Calculated properties

We ran DFT-PBEsol on MgZnAs2O7 [C2/m] (C2 order with 67% unlike pairs) and found that its electron band mass is 0.34 m_e.

When tetragonal HfZrO₄ (hafnium zirconate) [I4₁/a] (ε_[001] = +1%, uniaxial) is calculated with optB88-vdW, the electron band mass is 0.88 m_e.

We ran GFN1-xTB (tight binding) on trigonal Mo₂S₃Se [P3m1] (ε_[11̄00] = +1.2%, uniaxial) (remark: doubtful: it relaxed to a cell whose proportions differ from the given one's by over 8%) and found that its electron band mass is 0.80 m_e.

We ran DFT-PBE on orthorhombic BaO₉Sr₂Zr₃ [Cmmm] and found that its electron band mass is 0.51 m_e.

When rhombohedral CdHgTe₄Zn₂ [R3m] is calculated with vdW-DF-C09, the electron band mass is 0.04 m_e.

We ran DFT-PBEsol on tetragonal HfO₈TiZr₂ [P4̄2m] (-1.5% (001) biaxial strain) (remark: doubtful) and found that its electron band mass is 2.23 m_e.

When Ga2Al3NP4 [Cm] (-1.5% biaxial strain in the (100) plane, other dimensions held) is calculated with DFT-PBEsol, the electron band mass is 0.51 m_e.

When monoclinic AgBr₄Sc [P2/m] (ε_[001] = -2.4%, uniaxial) is calculated with DFT (LDA) (remark: doubtful), the electron band mass is 1.46 m_e.

When Al2O3 [R3m] (+1.2% uniaxial strain along [0001]) is calculated with DFT-PBEsol, the electron band mass is 0.36 m_e.

When orthorhombic GeN₂Sn [Ima2] (-2.25% biaxial strain parallel to (001), zero out-of-plane strain) is calculated with vdW-DF-C09, the electron band mass is 0.24 m_e.

When tetragonal BaSrTi₂O₆ (BST 50/50) [P4mm] is calculated with revPBE, the electron band mass is 0.59 m_e.

When trigonal Ge₂SbScTe₅ [P3m1] (+0.5% (0001) biaxial strain) is calculated with DFT-PBE, the electron band mass is 0.26 m_e.

When GaAlSb2 [R3m] (-4.5% uniaxial strain along [11-20], other dimensions held) is calculated with DFT-PBEsol (remark: doubtful: the gap is so narrow that the bands may be inverted), the electron band mass is 0.16 m_e.

We ran DFT-PBEsol on a 2D sheet of CrMoO₆ and found that its electron band mass is 0.94 m_e.

When monoclinic Li₂GeS₃ (lithium metathiogermanate) [Cc] (+3.38% [001]/[010] shear strain) is calculated with PBE+D3(BJ) (remark: doubtful), the electron band mass is 0.63 m_e.

We ran DFT-PBE on rhombohedral Al₂BiLaO₆ [R32] (+0.75% (0001) biaxial strain) and found that its electron band mass is 0.33 m_e.

When Pb5S4Se [I-4m2] is calculated with RPBE, the electron band mass is 0.79 m_e.

We ran mBJ on TiO2 [P3121] and found that its electron band mass is 1.37 m_e. In the lab, TiO2 (anatase, I41/amd) shows an electron mass of 1 m_e (approximate).

When Al3InP4 [P-43m] (-0.5% biaxial strain in the (001) plane) is calculated with DFT-PBE, the electron band mass is 0.45 m_e.

We ran PBE+D3(BJ) on rhombohedral In₄S₂SeTe [R3m] (remark: doubtful: the gap is so narrow that the bands may be inverted) and found that its electron band mass is 0.09 m_e.

When triclinic Hf₃O₈Zr [P1̄] is calculated with WC, the electron band mass is 0.88 m_e.

When Ca4ZnO5 [R-3m] is calculated with DFT-PBEsol, the electron band mass is 0.55 m_e.

When monoclinic PSe₃Sn [P2₁/c] (-3% [100] uniaxial strain, lateral dimensions fixed) is calculated with DFT (LDA) (remark: doubtful: the k-points may have missed a band edge, or a crossing of bands), the electron band mass is 0.43 m_e.

We ran DFT-PBEsol on ScTaO4 [Cmmm] (remark: doubtful) and found that its electron band mass is 0.83 m_e.